With DFT-r2SCAN, we obtain for a Zn atom (bonded to 4 O; 3.53 Å from the defect) at interstitial H (charge -1; as H on metal; nearest metals Zn at 1.9 Å, In at 1.9 Å, Zn at 2.2 Å, Zn at 2.5 Å and Zn at 3.2 Å) in amorphous In-Ga-Zn oxide (In:Ga:Zn = 1:1:4) (remark: such values missed their lab check; a learned potential made the glass; usually not the lowest form at this charge; includes a lasting rearrangement of the glass) an electric quadrupole interaction constant C_Q(⁶⁷Zn) of -25.2 MHz and an EFG tensor asymmetry of 0.84. Calculations on a Zn atom (bonded to 4 O at 1.93 to 2.07 Å) in amorphous 1:3:6 indium-gallium-zinc oxide (pristine, quenched model 6) with r²SCAN with semicore states (remark: such values missed their lab check; a learned potential made the glass; the sign means little, as η is near 1) yield an electric quadrupole interaction constant C_Q(⁶⁷Zn) of -18.4 MHz. Calculations on a Zn atom (bonded to 4 O; 2.74 Å from the defect) at interstitial H (charge -1; as H on metal; nearest metals In at 1.9 Å, In at 2.1 Å, Zn at 2.7 Å, Zn at 2.9 Å and In at 3.1 Å) in amorphous 5:1:6 indium-gallium-zinc oxide with LAK on r²SCAN geometries (remark: such values missed their lab check; a learned potential made the glass; usually not the lowest form at this charge) yield an electric quadrupole interaction constant C_Q(⁶⁷Zn) of 16.7 MHz. Calculations on a Zn atom (bonded to 5 O; 3.49 Å from the defect) at interstitial H (charge +1; as a hydroxyl; nearest metals In at 2.5 Å, Zn at 2.6 Å, In at 2.6 Å, Zn at 2.7 Å and Zn at 2.8 Å) in amorphous 2:1:3 indium-gallium-zinc oxide with HSE06 on r²SCAN geometries (remark: such values missed their lab check; a learned potential made the glass) yield an electric quadrupole interaction constant C_Q(⁶⁷Zn) of 13.7 MHz. With DFT-r2SCAN, we obtain for a Zn atom (bonded to 4 O; 3.97 Å from the defect) at interstitial H (charge -1; as H on metal; nearest metals Zn at 1.7 Å, In at 1.9 Å, Zn at 2.2 Å, In at 2.5 Å and Zn at 2.9 Å) in amorphous In-Zn oxide (In:Zn = 1:3) (remark: such values missed their lab check; a learned potential made the glass; usually not the lowest form at this charge) an electric quadrupole interaction constant C_Q(⁶⁷Zn) of 26.0 MHz and an EFG tensor asymmetry of 0.34. Calculations on a Zn atom (bonded to 4 O; 2.98 Å from the defect) at interstitial H (charge -1; as a hydroxyl; nearest metals Zn at 2.4 Å, Zn at 2.5 Å, Zn at 2.6 Å, Zn at 2.6 Å and Zn at 2.8 Å) in amorphous GaZnO_x (Ga/Zn = 1/5) with LAK on r²SCAN geometries (remark: such values missed their lab check; a learned potential made the glass; it may ionize in a larger cell; metals trap two of the electrons, and in HSE06 such forms are almost never as stable as charge +1; includes a lasting rearrangement of the glass) yield an electric quadrupole interaction constant C_Q(⁶⁷Zn) of 20.7 MHz. Calculations on a Zn atom (bonded to 4 O; 3.96 Å from the defect) at an O vacancy holding two H (charge +2; as one H on metal and a hydroxyl; the missing O was bonded to 2 Ga and 1 Zn; nearest metals Ga at 1.8 Å, Ga at 1.9 Å, Zn at 3.2 Å, Ga at 3.4 Å and Ga at 3.5 Å) in amorphous Ga-Zn oxide (Ga:Zn = 2:1) with LAK on r²SCAN geometries (remark: such values missed their lab check; a learned potential made the glass) yield an electric quadrupole interaction constant C_Q(⁶⁷Zn) of -15.8 MHz. Calculations on a Zn atom (bonded to 6 O at 1.92 to 2.48 Å) in amorphous GaZnO_x (Ga/Zn = 1/1) (pristine, quenched model 5) with LAK on r²SCAN geometries (remark: such values missed their lab check; a learned potential made the glass) yield an electric quadrupole interaction constant C_Q(⁶⁷Zn) of -28.7 MHz. With r²SCAN with semicore states, we obtain for a Zn atom (bonded to 4 O at 1.92 to 2.19 Å) in amorphous InZnO_x (In/Zn = 1/2) (pristine, quenched model 6) (remark: such values missed their lab check; a learned potential made the glass) an electric quadrupole interaction constant C_Q(⁶⁷Zn) of -23.2 MHz. Calculations on a Zn atom (bonded to 4 O; to 5 O without the defect; 2.57 Å from the defect) at an O vacancy (charge +2; the missing O was bonded to 4 Zn; nearest metals Zn at 2.2 Å, Zn at 2.2 Å, Zn at 2.3 Å, Zn at 2.6 Å and In at 2.9 Å) in amorphous InZnO_x (In/Zn = 1/5) with DFT-r2SCAN (remark: such values missed their lab check; a learned potential made the glass) yield an electric quadrupole interaction constant C_Q(⁶⁷Zn) of 19.2 MHz and an EFG tensor asymmetry of 0.74. With r²SCAN with semicore states, we obtain for a Zn atom (bonded to 4 O at 1.93 to 2.10 Å) in amorphous GaZnO_x (Ga/Zn = 1/2) (pristine, quenched model 5) (remark: such values missed their lab check; a learned potential made the glass) an electric quadrupole interaction constant C_Q(⁶⁷Zn) of 36.5 MHz. With LAK on r²SCAN geometries, we obtain for a Zn atom (neighbours O at 1.87, 1.98, 2.00 and 2.47 Å; nearest metal Zn at 2.87 Å; 3.32 Å from the defect) at an O vacancy (charge +2; the missing O was bonded to 3 Ga; nearest metals Ga at 2.3 Å, Ga at 2.3 Å, Ga at 2.9 Å, Ga at 3.0 Å and Zn at 3.3 Å) in amorphous GaZnO_x (Ga/Zn = 5/1) (remark: such values missed their lab check; a learned potential made the glass; includes a lasting rearrangement of the glass) an electric quadrupole interaction constant C_Q(⁶⁷Zn) of 42.9 MHz and an EFG tensor asymmetry of 0.61.